Within DFT-r2SCAN, Sr2CdO3 (I4/mmm) (at 16 GPa) (remark: without LO-TO splitting) is found to have a highest optical phonon frequency at Γ of 546 1/cm. Bi2Te3-type In2Te3 (R-3m) (+1.5% uniaxial strain along [11-20]) was studied in rVV10 (remark: without LO-TO splitting), where its highest optical phonon frequency at Γ equals 131 1/cm.